Compound	Space group	Case	Functional	Remark	Result
copper dialuminide (CuAl2)	I4/mcm	diffusion of interstitial nitrogen, direction of maximum diffusivity [001], in N2 at 1 bar, extrapolated from infinite dilution, compound phases not considered	r2SCAN + harmonic transition-state theory	not checked against measurements; beyond the dilute limit, so only a formal value	log₁₀[Φ/(atoms m⁻¹ s⁻¹)] at 100 °C 13.8; log₁₀[Φ/(atoms m⁻¹ s⁻¹)] at 400 °C 15.7; log₁₀[Φ/(atoms m⁻¹ s⁻¹)] at 800 °C 16.7
elemental rhodium (Rh)	Fm-3m	Sn on Rh's site at the intrinsic stacking fault on (111)	r2SCAN	not checked against measurements	E_seg at the site nearest the fault plane, negative for binding -0.117 eV
bilayer HfSe2 in antiparallel alignment as it slides from the AbC AcB to the AbC BaC configuration	-	ε_xx = ε_yy = -2%, atomic planes listed from the bottom, A/B/C for anions and a/b/c for cations	LDA	not checked against measurements; rough, as the gap is nearly or fully closed	Frenkel-Kontorova shear soliton energy 0.626 eV/nm; tensile-type domain boundary energy (Frenkel-Kontorova) 0.911 eV/nm; tensile domain wall width (Frenkel-Kontorova model) 6.45 nm
LaRuGe3	I4mm	structure optimized with r2SCAN	r2SCAN + SOC	-	Fermi velocity averaged over the Fermi surface 5.86 ×10⁵ m/s
otherwise clean Si(001)-(2×1) surface	-	band of the bend of SiH bonded to Ge and two Si (2 modes per cell) at the reacting site before the step H* + H* → H2(g) (at the two atoms of one dimer (Si-H and Ge-H)), slab model with a cell area of 2.4 nm²	PBEsol	-	intensity-weighted mean harmonic frequency 588 cm^-1
β-ZrF4(-111) surface	-	reaction Zr* + 4 F* + 3 HBr(g) → Zr vacancy + ZrFBr3(g) + 3 HF(g) at a top Zr atom (originally bonded to 6 F), in-plane supercell area: 1.80 nm2	ωB97M-V//r2SCAN+rVV10	r2SCAN+rVV10 missed its lab check on which materials etch	total reaction energy per atom removed 3.38 eV
interstitial H in amorphous In-Ga-Zn oxide (In:Ga:Zn = 2:1:1)	-	mean over samples	HISS	a learned potential made the glass; not checked against measurements; some of its traps are shallow in r2SCAN, and may ionise in a larger cell	defect level +1/-1 below E_C (positive = below the CBM), with each charge state at its minimum-energy site -0.42 eV
the gas-phase dissociative ionization e⁻ + Si(NMe2)4 → Si(NMe2)3 + NMe2⁺ + 2 e⁻	-	-	B2GP-PLYP-D3(BJ)//ωB97X-D3(BJ)	not checked against measurements; a ground state's spin is unsure; the ion is taken intact, though it has a lower isomer	minimum energy thermochemically required for the reaction at 0 K 13.01 eV
bare (111)-oriented iridium surface	-	C atom (in C10H8Ru; bonded to H, 2 C and Ru; C-C 1.42 to 1.43 Å, C-Ru 2.18 Å; one of 4 alike) of reacted RuCp2 (split into C10H8Ru (on Ir) and 2 × H (on Ir)), coverage 0.98 × 10¹⁴ cm⁻²	r2SCAN ΔSCF on r2SCAN+rVV10 geometries	not checked against measurements; other products may be lower; a charge-transfer final state, so the main line may lie higher	work-function-corrected C 1s BE shift (adsorbate-free surface Φ added) relative to C bonded to H, 2 C and Ru in gas-phase Ru(C5H5)2 0.58 eV; final-state (screening) part of the C 1s shift (relative to C bonded to H, 2 C and Ru in gaseous RuCp2, after adding the adsorbate-free surface's work function) -2.00 eV
amorphous HfO2 with 6.7 OH/nm²	-	(cyclopentadienyl)tris(dimethylamido)hafnium adsorbed on a full inhibitor layer of trimethoxy(propyl)silane (bound by Si(nPr)(OMe)3 + H* → SiC5H13O2* + CH4O; 2.5 per nm²), less one molecule per cell,, 1.19 nm² periodic slab model	r2SCAN+rVV10	one patch of a glass that a learned potential made	shortest carbon–hydrogen distance, from the molecule to an inhibitor 2.66 Å; precursor Hf height above the top non-hydrogen atom of the undisturbed layer 0.8 Å; total Bader charge of the adsorbed molecule 0.02 e
dissociative ionization of gas-phase CoCl2Br by electron impact to give CoClBr⁺ + Cl + 2e⁻	-	-	PBE0-D3(BJ)//ωB97X-D3(BJ)	not checked against measurements	minimum energy thermochemically required for the reaction at 0 K 12.14 eV
the reaction Ru(tmm)(CO)3* → Ru(tmm)(CO)2* + CO* on Ru(10-15)	-	tmm: trimethylenemethane	RPBE//rev-vdW-DF2	an earlier saddle may be higher; it probably has a faster way to split; the saddle is mainly another motion than the bond's breaking	energy barrier for the surface reaction from the adsorbed initial state 0.27 eV; transition-state energy relative to the gas-phase reactant -1.97 eV
4H-SiC (P63mc) with In on 2.78% of the C sites (1.3×10²¹ cm⁻³)	-	periodic array of neutral dopants, site beside 4 Si (hexagonal), at the undoped r2SCAN lattice, site symmetry 3m, no spin-orbit coupling	HSE06 on r2SCAN geometries	not checked against measurements; another form is close in energy, and other methods may prefer it	theoretical energy gap change due to doping, between the band edges of host character 0.190 eV
gaseous V(NMe2)3	-	name: tris(dimethylamido)vanadium	ωB97M-V//ωB97X-D3(BJ)	the singlet is spin-contaminated, so the true gap is probably about twice this	triplet-to-singlet electronic energy change 0.44 eV
bare (111)-oriented aluminum surface	-	Cl atom (bonded to B, and to Al of the surface; one of 2 alike) of intact adsorbed BCl3, coverage 0.91 × 10¹⁴ cm⁻²	r2SCAN ΔSCF on r2SCAN+rVV10 geometries	not checked against measurements	Cl 2p3/2 XPS chemical shift referenced to Cl bonded to B in the free BCl3 molecule after addition of the adsorbate-free surface's work function -3.40 eV; initial-state contribution to the Cl 2p3/2 core-level shift relative to Cl bonded to B in gas-phase BCl3, with the work function of the adsorbate-free surface added -0.45 eV; final-state term of ΔBE(Cl 2p3/2) vs. Cl bonded to B in gas-phase BCl3, after adding the work function Φ of the adsorbate-free surface -2.95 eV
polar orthorhombic (Pca21) ZrO2 with Ga on 6.25% of the cation sites and compensating vacancies on 1.56% of the O sites	-	(001) film at -1% biaxial strain, one quasi-random Zr30Ga2O63 cell	PBEsol	not checked against measurements	lattice parameter a 5.195 Å; unit-cell parameter b 4.991 Å; cell length c 5.100 Å